First-principles data

With LDA, we obtain for the (11$\bar{2}$0) surface plane of InSnSb (P3m1, no. 156) (10.7 Å thick layer) an electron work function of 4.35 eV.
Calculations on the (001) surface plane of FeCo$_2$ (C2/m, no. 12) (4.0 Å thick layer) with HISS (remark: doubtful) yield an electron work function of 4.24 eV.
Calculations on the (110) surface plane of MnPdAl$_2$ (P4/mmm, no. 123) (4.0 Å thick layer) with r²SCAN yield an electron work function of 4.58 eV.
With PBEsol, we obtain for the (110) surface plane of MgZr$_2$Pt (P4mm, no. 99) (11.7 Å thick layer) an electron work function of 3.90 eV.
With PBEsol, we obtain for a (110) thin film of TaNbWMo (thickness of about 9 Å, with substitution of the outermost Mo by Co) an electron work function of 4.46 eV.
With vdW-DF-cx, we obtain for the (001) surface of Ti4Pd4Zn (I4/mmm) (5.7 Å film) an electron work function of 3.74 eV.
Calculations on a (010) film of Ru2CuAl3 (about 12 Å thick ({110} on the underlying cubic axes), with Ir for the outermost Ru) with r²SCAN yield an electron work function of 4.68 eV.
Calculations on the (001) surface of Hf3Zr2Ti2N7 (C2/m) (13.9 Å film) with r2SCAN+SOC yield an electron work function of 2.39 eV.
Calculations on the (11$\bar{2}$0) surface plane of InBiTe$_2$ (R$\bar{3}$m, no. 166) (6.7 Å thick layer) with LDA yield an electron work function of 4.40 eV.
Calculations on the (110) surface of Co4Ga3Al (P4/mmm) (10.0 Å film) with r²SCAN yield an electron work function of 4.94 eV.
With HSE06, we obtain for the (110) surface plane of Mg$_4$RhNi (P4/mmm, no. 123) (4.4 Å thick layer) an electron work function of 3.68 eV.
Calculations on the (10$\bar{1}$0) surface plane of Sc$_3$PdAl$_3$Si$_2$ (P$\bar{6}$2m, no. 189) (22.8 Å thick layer) with MS0 yield an electron work function of 3.26 eV.
With optPBE-vdW, we obtain for a (110) film of LaCu2SnSb (about 9 Å thick ({100} on the underlying tetragonal axes), with Au for the outermost Cu) an electron work function of 4.11 eV.
Calculations on the (10$\bar{1}$0) surface plane of Mg$_2$Ga (R32, no. 155) (6.2 Å thick layer) with r²SCAN yield an electron work function of 3.55 eV.
With LDA, we obtain for a (110) thin film of CaNbRh$_2$ (around 9 Å in thickness, indices relative to the ordered structure's axes) an electron work function of 3.88 eV.
With HSE06, we obtain for a (100) thin film of Zn$_2$In$_3$ (thickness of about 11 Å, with substitution of the outermost In by Mg) (remark: doubtful) an electron work function of 3.92 eV.